rock-salt TaC (Fm-3m), -1.5% biaxial strain in the (110) plane, other dimensions held | HSE | D(E) averaged from about 0.2 eV below to about 0.2 eV above E_F 0.250 states/eV per atom | ⟨v_F⟩ 11.86 10⁵ m/s | energy relative to the unstrained structure 13.46 meV/atom | direction-averaged in-plane stress σ_ip (positive for tension) -13.70 GPa